fluorinated monoclinic HfO2(001), with 7.6 bridging F per nm², F atom (bonded to 3 Hf of the surface) of reacted F2 (split into 2 × F (on Hf)), coverage 0.95 per nm² / PBEsol ΔSCF on r2SCAN+rVV10 geometries (remark: its lab check passed, but had no case like this; one of several forms of this termination; the surface is metastable, as it has a lower form; other products may be lower) / F 1s core ionization energy (relative to the vacuum level of the surface with no adsorbate, calibrated using one experimental peak): 691.42 eV
clean (10-10)-oriented GaN surface, F atom (bonded to N of the surface) of reacted SF6 (split into F3S (on N), F (on N) and 2 × F (on Ga)), surface concentration Γ = 1.01 nm⁻² / HSE06 ΔSCF on r2SCAN+rVV10 geometries (remark: its lab check passed, but had no case like this; other products may be lower; less sure, as electrons probably drifted into a level that the hole pulls down) / F 1s core ionization energy (relative to the vacuum level of the surface with no adsorbate, calibrated using one experimental peak): 690.63 eV
bare β-Si3N4(0001), F atom (bonded to Si of the surface; one of 2 alike) of reacted XeF2 (split into Xe (on Si) and 2 × F (on Si)), coverage 0.67 per nm² / HSE06 ΔSCF on r2SCAN+rVV10 geometries (remark: its lab check passed, but had no case like this; the surface is metastable, as it has a lower form; other products may be lower) / F 1s core ionization energy (relative to the vacuum level of the surface with no adsorbate, calibrated using one experimental peak): 691.86 eV
pristine tungsten (110) substrate, F atom (bonded to C; one of 3 alike) of intact adsorbed CF3COOH, surface concentration Γ = 0.88 nm⁻² / r2SCAN ΔSCF on r2SCAN+rVV10 geometries (remark: its lab check passed, but had no case like this) / F 1s binding energy (referenced to the Fermi level, calibrated to one measured line): 687.73 eV
bare (010) face of beta-Ga2O3, F atom (bonded to Mo; F-Mo 1.86 Å) of intact adsorbed MoF6, surface concentration Γ = 0.73 nm⁻² / PBEsol ΔSCF on r2SCAN+rVV10 geometries (remark: its lab check passed, but had no case like this; the surface is metastable, as it has a lower form; partly dissociated, with a bond stretched by over 18%; at best metastable, as a reacted form is lower; a bond of the surface opens; less sure, as electrons probably drifted into a level that the hole pulls down) / F 1s core ionization energy (relative to the vacuum level of the surface with no adsorbate, calibrated using one experimental peak): 689.90 eV
fluorine-passivated Si(100)-2×1 surface with a single F on every dimer atom, surface F atom (bonded to Si of the adsorbate; 0.2 Å below the adsorbate-free surface's top heavy atom) beside reacted SiH3(NMe2) (split into C2H8FNSi (with F from the slab, with no bond to the surface) and H (on Si)), surface concentration Γ = 0.85 nm⁻² / PBEsol ΔSCF on r2SCAN+rVV10 geometries (remark: its lab check passed, but had no case like this; other products may be lower) / F 1s core ionization energy (relative to the vacuum level of the surface with no adsorbate, calibrated using one experimental peak): 691.46 eV
AlN(0001) surface with three F atoms per four surface Al atoms, surface F atom (bonded to Al; level with the adsorbate-free surface's top heavy atom; one of 2 alike) beside reacted SiH2Cl2 (split into ClH2Si (on Al and F) and Cl (on Al)), surface concentration Γ = 1.00 nm⁻² / r2SCAN ΔSCF on r2SCAN+rVV10 geometries (remark: its lab check passed, but had no case like this; the slab has an unscreened polarization field; the slab's own field lowers the top's lines by roughly 0.55 eV against the substrate's; other products may be lower) / F 1s core ionization energy (relative to the vacuum level of the surface with no adsorbate, calibrated using one experimental peak): 690.15 eV
(111) face of TiN with NH filling all positions of the missing next nitrogen layer, F atom (bonded to Ti of the surface) of adsorbed atomic F, surface concentration Γ = 1.08 nm⁻² / PBEsol ΔSCF on r2SCAN+rVV10 geometries (remark: its lab check passed, but had no case like this; an idealized termination; a bond of the surface opens; the hole is probably overscreened in this small cell) / F 1s binding energy (referenced to the Fermi level, calibrated to one measured line): 685.57 eV
pristine anatase TiO2(101), F atom (in ClF2; bonded to Cl; F-Cl 1.73 Å) of reacted ClF3 (split into ClF2 (on O) and F (on Ti)), surface concentration Γ = 0.86 nm⁻² / r2SCAN ΔSCF on r2SCAN+rVV10 geometries (remark: its lab check passed, but had no case like this; other products may be lower) / F 1s core ionization energy (relative to the vacuum level of the surface with no adsorbate, calibrated using one experimental peak): 689.83 eV
adsorbate-free wurtzite-type ZnO(10-10), F atom (in F5Mo; bonded to Mo, and to Zn of the surface; F-Mo 2.01 Å, F-surface Zn 1.94 Å) of reacted MoF6 (split into F5MoO (with O from the slab, on Zn) and F (on Zn)), surface concentration Γ = 0.75 nm⁻² / PBEsol ΔSCF on r2SCAN+rVV10 geometries (remark: its lab check passed, but had no case like this; other products may be lower) / F 1s core ionization energy (relative to the vacuum level of the surface with no adsorbate, calibrated using one experimental peak): 690.75 eV